| Formula | Case | Method | Remark | Result |
|---|---|---|---|---|
| CH2CCC on the (10-15) surface of ruthenium | - | rev-vdW-DF2 | - | q_Bader(ads) -0.92 e; adsorption-induced work function change at a coverage of one adsorbate per 1.35 nm² -0.11 eV; highest harmonic vibrational frequency of the adsorbate 3116 cm^-1 |
| H2S on Pt(111) precovered with 0.25 ML O in fcc sites, (2×2) cell | 0.94 intact molecules per nm² | r2SCAN+rVV10 | - | total Bader charge summed over the adsorbate atoms, net of nuclear charge 0.31 e; work function change upon adsorption -0.75 eV |
| RuCp2 adsorbed on Si(110), with one H on each top Si atom | 0.80 intact molecules per nm² | r2SCAN+rVV10 | - | total Bader charge summed over the adsorbate atoms, net of nuclear charge -0.01 e; vacuum-level change caused by the adsorbate -0.10 eV |
| ZnMe2 adsorbed on bare TiN(100) | 0.86 intact molecules per nm² | r2SCAN+rVV10 | - | total Bader charge summed over the adsorbate atoms, net of nuclear charge -0.16 e; work function change upon adsorption 0.28 eV |
| BuNH2 adsorbed on hydroxylated monoclinic ZrO2(-111), with 4.5 bridging OH per nm² | 0.75 intact molecules per nm² | r2SCAN+rVV10 | a bond of the surface opens | total Bader charge summed over the adsorbate atoms, net of nuclear charge 0.06 e; vacuum-level change caused by the adsorbate -0.29 eV |
| BO adsorbed on Co/Si-terminated CoSi(100) | - | rev-vdW-DF2 | - | q_Bader(ads) -0.65 e; adsorption-induced work function change at a coverage of one adsorbate per 1.17 nm² 0.18 eV; highest harmonic vibrational frequency of the adsorbate 1420 cm^-1 |
| OH adsorbed on (10-11)-oriented ε-TaN terminated by nitrogen atoms | - | rev-vdW-DF2 | - | q_Bader(ads) -0.65 e; adsorption-induced work function change at a coverage of one adsorbate per 1.12 nm² -0.24 eV; highest harmonic vibrational frequency of the adsorbate 3624 cm^-1 |
| CCHCHCHCHO adsorbed on Ni(111) | - | rev-vdW-DF2 | - | q_Bader(ads) -1.01 e; adsorption-induced work function change at a coverage of one adsorbate per 0.85 nm² -0.78 eV; highest harmonic vibrational frequency of the adsorbate 3017 cm^-1 |
| Ni(PF3)3 adsorbed on Al/Ni-terminated NiAl(110) | - | rev-vdW-DF2 | - | q_Bader(ads) -0.52 e; adsorption-induced work function change at a coverage of one adsorbate per 1.64 nm² 0.24 eV; highest harmonic vibrational frequency of the adsorbate 844 cm^-1 |
| SiMe3(NEt2) adsorbed on dried amorphous SiO2, with strained, exposed Si and 1.4 free OH per nm² | 0.69 intact molecules per nm² | r2SCAN+rVV10 | one small patch, and a learned potential made the glass; the surface is metastable, as it has a lower form | total Bader charge summed over the adsorbate atoms, net of nuclear charge 0.09 e; vacuum-level change caused by the adsorbate -1.21 eV |
| CHC adsorbed on Rh(111) precovered with 7.9 O per nm² | 1.01 nm² cell | rev-vdW-DF2 | the layer rearranges into a higher form than its reference, and a lower one may exist; the search may have missed a lower arrangement of the layer | q_Bader(ads) -0.35 e; adsorption-induced work function change -0.35 eV; highest harmonic vibrational frequency of the adsorbate 3150 cm^-1 |
| Co(CH3NC(CH2)NCH3) adsorbate on CoSi2(111) with Si termination | - | rev-vdW-DF2 | - | q_Bader(ads) -1.39 e; adsorption-induced work function change at a coverage of one adsorbate per 1.12 nm² -0.94 eV; highest harmonic vibrational frequency of the adsorbate 3168 cm^-1 |